compound  symmetry  system  functional  remark  result
wurtzite AlN  P63mc  Li on Al's site, charge 0, spin 1, about Cs symmetry, nucleus: N with 3 Al at 1.89 to 1.91 Å and 1 Li at 2.20 Å, with the most spin, mean of 2 alike  PBEsol on HSE06 geometries  -  isotropic part of the nitrogen-14 hyperfine tensor 6.49 MHz; axial part b of the ¹⁴N hyperfine interaction (A∥ = a_iso + 2b) 12.5 MHz; ¹⁴N quadrupole coupling constant e²qQ/h 3.80 MHz; site spin magnetisation (Voronoi-cell integration) 0.551 electrons
wurtzite GaN  #186  Fe_Ga-N_i associate, charge +1, spin 5/2, about C1 symmetry, nucleus: N with 1 N at 1.25 Å, 1 Fe at 1.90 Å and 1 Ga at 1.91 Å, part of the defect, 1.9 Å from the atom with the most spin  HSE06 hybrid DFT  a state with opposed spins is lower; not HSE06's ground state  isotropic part of the nitrogen-14 hyperfine tensor 7.01 MHz; axial part b of the ¹⁴N hyperfine interaction (A∥ = a_iso + 2b) 7.02 MHz; site spin magnetisation (Voronoi-cell integration) 0.424 electrons; s-orbital spin population in the atom's PAW sphere 0.016 electrons; net p-electron spin within the atom's projector augmented-wave sphere 0.283 electrons